First-principles data

## clean tungsten (110) surface, reaction ZrCp(NMe2)3 → Zr(C5H5)(NMe2)2* + NMe2* (ZrCp(NMe2)3 = (cyclopentadienyl)tris(dimethylamido)zirconium) at a full inhibitor layer of butanethiol (bound by BuSH → C4H9S* + ½ H2; 6.1 per nm²), less one molecule per cell,, slab cell with a surface area of 1.48 nm²
rev-vdW-DF2//r²SCAN+rVV10 results
remark: not checked against measurements; a surface atom is drawn up, over an unknown barrier; from a constrained structure, not a true saddle; the reference layer relaxed to a lower form
energy of the transition state with respect to the separated reactants: 6.15 eV
E_TS − E_IS, with the adsorbed state as initial state (IS): 6.70 eV
ΔE‡ shift of the TS level by the inhibitor (inhibited − uninhibited, best site on each): 8.82 eV